Simulation summary

According to optB88-vdW//r2SCAN+rVV10, the reaction Mo(C6H6)2 → C12H11Mo* + H* (by C-H scission) at a full inhibitor layer of acetic acid (bound by AcOH → C2H3O* + O* + ½ H2; 3.9 per nm²), less one molecule per cell, on clean Mo(110) (1.54 nm² periodic slab model) (remark: not checked against measurements; a spectator ligand has slipped on or left its metal; a structure isn't fully relaxed; the inhibitors move aside, over an unknown barrier) has a reaction energy (from the separated reactants to the adsorbed products) of -1.61 eV.